Calculated properties

When In5GaP4Sb2 (C222, no. 21) (+1% uniaxial strain along [010], other dimensions held) is calculated with SG4 (remark: without LO-TO splitting), the highest zone-center phonon is 319 cm-1.
When BeZn4S5 (I-4m2, no. 119) is calculated with DFT (PBEsol) (remark: without LO-TO splitting), the highest zone-center phonon is 560 cm-1.